formula  space group  functional  remark  directional harmonic mean hole mass ⟨1/m_h*⟩⁻¹ [m_0]
AgLi7O4  No. 166  DFT (PBE)  -  2.101
MgSnO2  Imma  AM05  doubtful  1.233
Y4InN5  No. 166  DFT (PBEsol)  -  0.446
Rb4HfPtBr12  No. 164  DFT (PBEsol)  doubtful  1.443